Simulation summary

Formula & Symmetry & System & Method & Remark & Result \\
\hline
CdAl4As4Se & R3m & Sm on Cd's site & HSE06 & further charges may be stable; 4f levels left out & transition level above valence band (+1/-1) 2.11 eV; transition level below conduction band (+1/-1) 0.13 eV \\
Dy(H$_{2}$PO$_{2}$)$_{3}$ & C2/m & H monovacancy, on the 8j site with fractional coordinates 0.24, 0.19, 0.87 & r2SCAN+rVV10 with HSE06 band edges & By its imaginary polar vibration the perfect crystal would distort at 0 K, and these numbers are for the undistorted form; 4f levels left out & transition level above valence band (+1/0) 2.82 eV; transition level below conduction band (+1/0) 3.91 eV; transition level above valence band (0/-1) 3.89 eV; transition level below conduction band (0/-1) 2.84 eV \\
ScWN$_{3}$ & P2$_{1}$/m & N on the W site & r2SCAN with HSE06 band edges & - & transition level above valence band (0/-1) 0.86 eV; transition level below conduction band (0/-1) 1.72 eV \\
CuAlTeS & Cc & Ni on Cu's site & DD-RSH-CAM & - & transition level above valence band (+1/0) 1.46 eV; transition level below conduction band (+1/0) 1.52 eV \\
chalcopyrite BeSiN$_{2}$ & I-42d & Al incorporated on the Be sublattice & HSE06 & - & transition level above valence band (+1/0) 4.80 eV; transition level below conduction band (+1/0) 0.07 eV \\
ZnPt3O6 & Cmmm & Pt vacancy, site 2b at 0.5 0 0 & r2SCAN with HSE06 band edges & further charges may be stable & transition level above valence band (0/-1) 0.05 eV; transition level below conduction band (0/-1) 1.18 eV; transition level above valence band (-1/-2) 0.19 eV; transition level below conduction band (-1/-2) 1.04 eV \\
β-Ga$_{2}$O$_{3}$ & C2/m & complex of interstitial O and F incorporated on the O sublattice & HSE06 & the host may rearrange around F_O–O_i(+2); the host may rearrange around F_O–O_i(+1) & transition level above valence band (+2/+1) 1.08 eV; transition level below conduction band (+2/+1) 3.10 eV \\
ZnAlSbTe & R3m & Sb on the Te site & HSE06 & - & transition level above valence band (0/-1) 0.05 eV; transition level below conduction band (0/-1) 2.00 eV \\
tetragonal NaBH$_{4}$ & P4$_{2}$/nmc & Li interstitial defect & r2SCAN with HSE06 band edges & further charges may be stable & transition level above valence band (+1/0) 6.33 eV; transition level below conduction band (+1/0) 1.29 eV \\
CdZnO2 & Pna21 & O vacancy, site 4a at 0.06 0.61 0.36 & HSE06 & further charges may be stable & transition level above valence band (+2/0) 1.24 eV; transition level below conduction band (+2/0) 0.36 eV \\
Zr$_{3}$Sn$_{2}$Se$_{8}$ & C2/m & Zr monovacancy, position 2a, x/a = 0, y/b = 0, z/c = 0 & r2SCAN+rVV10 with HSE06 band edges & further charges may be stable & transition level above valence band (+1/0) 0.01 eV; transition level below conduction band (+1/0) 0.89 eV; transition level above valence band (0/-2) 0.07 eV; transition level below conduction band (0/-2) 0.82 eV; transition level above valence band (-2/-4) 0.07 eV; transition level below conduction band (-2/-4) 0.82 eV \\
mullite-type Bi$_{2}$Al$_{4}$O$_{9}$ & - & H interstitial defect & HSE06 & - & transition level above valence band (+1/-1) 3.36 eV; transition level below conduction band (+1/-1) 0.74 eV \\
ordered MgSn$_{0.5}$Si$_{0.5}$P$_{2}$ & I-4 & C incorporated on the P sublattice & DD-RSH-CAM & - & transition level above valence band (0/-1) 0.59 eV; transition level below conduction band (0/-1) 1.91 eV \\
β-Si3N4 & P63/m & Al on Si's site next to Ge on Si's site & HSE06 & Al_Si–Ge_Si(-3) has rearranged away from the named sites; some electrons of Al_Si–Ge_Si(-3) may be the host's own & transition level above valence band (-1/-3) 5.06 eV; transition level below conduction band (-1/-3) 0.72 eV \\
A-La$_{2}$O$_{3}$ & - & complex of a H interstitial defect and a La monovacancy & r²SCAN & - & transition level above valence band (-2/-4) 3.36 eV \\
CaSn$_{2}$F$_{6}$ & P-1 & F monovacancy, 2i site at (0.14, 0.92, 0.4) & DD-RSH-CAM & - & transition level above valence band (+1/0) 3.84 eV; transition level below conduction band (+1/0) 1.82 eV; transition level above valence band (0/-1) 4.41 eV; transition level below conduction band (0/-1) 1.26 eV \\
LiAsF$_{6}$ & R-3 & S incorporated on the F sublattice & r2SCAN with HSE06 band edges & further charges may be stable & transition level above valence band (+3/+2) 2.51 eV; transition level below conduction band (+3/+2) 5.87 eV; transition level above valence band (+2/+1) 2.86 eV; transition level below conduction band (+2/+1) 5.51 eV; transition level above valence band (+1/0) 3.69 eV; transition level below conduction band (+1/0) 4.69 eV \\
alpha-quartz SiO2 & P3221 & interstitial Na & HSE06 & the host may rearrange around Na_i(-1) & transition level above valence band (+1/-1) 6.78 eV; transition level below conduction band (+1/-1) 1.00 eV \\
sapphire (Al$_{2}$O$_{3}$) & - & complex of Zn incorporated on the Al sublattice and Ge incorporated on the Al sublattice & PBE0 & some electrons of Ge_Al–Zn_Al(-4) may be the host's own; Ge_Al–Zn_Al(-4) may not be converged & transition level above valence band (-2/-4) 8.45 eV \\
LiSi2N3 & Cmc21 & P on Si's site & DD-RSH-CAM & - & transition level above valence band (+1/-1) 5.39 eV; transition level below conduction band (+1/-1) 2.27 eV; transition level above valence band (-1/-3) 6.33 eV; transition level below conduction band (-1/-3) 1.33 eV \\
Ba$_{5}$V$_{3}$O$_{12}$F & P6$_{3}$/m & F monovacancy & r2SCAN with HSE06 band edges & - & transition level above valence band (+1/0) 4.55 eV; transition level below conduction band (+1/0) 1.13 eV; transition level above valence band (0/-1) 5.08 eV; transition level below conduction band (0/-1) 0.60 eV \\
kesterite Ag2ZnGeS4 & - & Zn-on-Ge antisite (ZnGe) & HSE06 & - & transition level above valence band (+1/0) 0.24 eV; transition level below conduction band (+1/0) 1.92 eV; transition level above valence band (0/-1) 0.51 eV; transition level below conduction band (0/-1) 1.65 eV; transition level above valence band (-1/-2) 0.94 eV; transition level below conduction band (-1/-2) 1.22 eV \\
SrCaNF & R3m & Co incorporated on the Ca sublattice & DD-RSH-CAM & - & transition level above valence band (+2/+1) 0.21 eV; transition level below conduction band (+2/+1) 3.50 eV; transition level above valence band (+1/0) 1.63 eV; transition level below conduction band (+1/0) 2.09 eV; transition level above valence band (0/-1) 3.47 eV; transition level below conduction band (0/-1) 0.25 eV \\
3R-CuAlO$_{2}$ & - & O monovacancy & r2SCAN with HSE06 band edges & further charges may be stable & transition level above valence band (+2/+1) 0.50 eV; transition level below conduction band (+2/+1) 2.98 eV; transition level above valence band (+1/0) 1.10 eV; transition level below conduction band (+1/0) 2.38 eV \\